Calculated properties

Q: What does r2SCAN give for Bi substituting for Se (next to 3 Mg and 1 Zn) in MgCd2ZnSe4 (space group P3m1) (1 in 16) (remark: doubtful: the moment doesn't fit the electron count, so bands are partly filled on this k-mesh)?
A: The net spin magnetisation per cell is 0.778 μ_B and the maximum spin magnetic moment on a single atom is 0.216 μ_B.

Task: estimate the PBEsol result for intermetallic PtCu3 (space group P6_3/mmc, no. 194).
Answer: average volume per atom 12.3 Å³/atom

Q: What does optB88-vdW give for neutral N at an interstitial site in yttrium platinum phosphide (Y2Pt8P) (space group Cm, no. 8) (33-atom cell, from the pure elements) (remark: doubtful: it includes the strain energy of another functional's geometry)?
A: The E_form is 1.29 eV.

Task: estimate the HISS+SOC result for the (100) surface of Ag2SnS2Se (space group Cmc21) (6.1 Å film).
Answer: calculated energy gap 3.08 eV

Q: What does PBEsol give for a neutral missing Ni atom (site 2 of 5) in intermetallic NbCrNi14 (space group P4/mmm, no. 123) (32-atom cell)?
A: The mean radial shift ⟨Δr⟩ of the defect's first neighbours (negative if inward) is -0.022 angstrom and the largest atomic shift in the host crystal is 0.046 angstrom.

Task: estimate the r2SCAN result for a (001) slab of titanium vanadium oxide (TiVO4) (space group P2_1/m, no. 11) (17.9 Å film).
Answer: VBM depth below vacuum 4.96 eV

Task: estimate the HSEsol+SOC result for a thin (11-20)-oriented layer of Sc2SiS (about 7 Å thick ({110} on the underlying cubic axes), with Ga for the outermost Sc).
Answer: vacuum work function 4.47 eV

Q: What does PET-OMAD-S (machine-learned potential) give for intermetallic Mg6Pd2Zn (space group P-3m1, no. 164) (remark: without LO-TO splitting)?
A: The highest phonon wavenumber at q = 0 (without LO–TO splitting) is 309 cm^-1.

Q: What does HSE06 give for Li substituting for Ga in Zr5Co2Ga (space group I4/mcm) (1 in 4)?
A: The density of states within about 0.4 eV of the Fermi energy is 0.717 states/eV per atom.

Q: What does HSE06+D3 give for BiTe2Br4 (space group P-1, no. 2)?
A: The average volume per atom is 36.6 Å³/atom.

Task: estimate the r2SCAN result for Zn substituting for Ga (site 1 of 4) in Ga4Al3As6Sb (space group R3m) (1 in 12).
Answer: a 4.048 angstrom, c lattice constant 69.85 angstrom, mean distance between the dopant and its 4 nearest neighbours 2.462 angstrom and ΔV/V (per-atom volumes) -0.240 %

Q: What does PBEsol give for substitutional N on the C site (next to 3 Hf and 3 W) in hafnium tungsten niobium carbide (HfWNbC3) (space group P3m1, no. 156) (3.7% N)?
A: The density of states within about 0.4 eV of the Fermi energy is 0.344 states/eV per atom.

Q: What does vdW-DF2 give for a neutral missing Ba atom in barium calcium molybdenum oxide (Ba2CaMoO6) (space group C2/m, no. 12) (30-atom cell)?
A: The net spin magnetisation per cell is 2 μ_B and the maximum spin magnetic moment on a single atom is 0.407 μ_B.

Task: estimate the r2SCAN result for the (001) surface of TiVGe (space group Pnma) (4.0 Å film).
Answer: density of states within about 0.2 eV of the Fermi energy 1.311 states/eV per atom

Task: estimate the r2SCAN result for intermetallic NbVNi12In2 (space group I4/mmm, no. 139).
Answer: density of states within about 0.4 eV of the Fermi energy 0.547 states/eV per atom and mixing enthalpy with respect to P4/mmm VNi6In and P4/mmm NbNi6In 3.540 meV per atom

Task: estimate the r²SCAN+SOC result for a neutral missing La atom (next to 4 La and 12 Rh) in intermetallic SrLa3Rh8 (space group R3m, no. 160) (36-atom cell).
Answer: density of states within about 0.4 eV of the Fermi energy 0.849 states/eV per atom

Task: estimate the PBEsol result for a (001) slab of barium molybdate(VI) (BaMoO4) (space group P2_1/m, no. 11) (22.4 Å film).
Answer: VBM depth below vacuum 5.63 eV

Task: estimate the MACE-MPA-0 (machine-learned potential) result for antiperovskite Ba3SnO (space group Pm-3m).
Answer: heat of formation -1.45 eV/atom

Task: estimate the LDA result for a (010) slab of barium bismuth niobium oxide (Ba2BiNbO6) (space group C2/m, no. 12) (6.0 Å film) (remark: doubtful: it includes the strain energy of another functional's geometry).
Answer: surface energy γ 0.80 J/m²

Task: estimate the r2SCAN result for substitutional S on the O site (site 5 of 6) in monoclinic strontium metaniobate (1 in 24).
Answer: substitution energy 4.00 eV

Q: What does r²SCAN+SOC give for substitutional Cd on the Ga site in intermetallic Hf6RuGa2 (space group P-62m, no. 189) (1 in 6) (remark: doubtful)?
A: The substitution energy is 1.56 eV.

Task: estimate the SCAN+rVV10 result for a neutral O interstitial in Ti4NiAgAl6 (space group Imm2) (24-atom cell).
Answer: density of states within about 0.4 eV of the Fermi energy 0.545 states/eV per atom

Q: What does PBEsol give for intermetallic Mn7Co (space group Fm-3m, no. 225)?
A: The density of states within about 0.4 eV of the Fermi energy is 1.391 states/eV per atom.

Task: estimate the PBEsol result for intermetallic Ti3Nb3Ir2 (space group R32, no. 155).
Answer: density of states within about 0.4 eV of the Fermi energy 0.837 states/eV per atom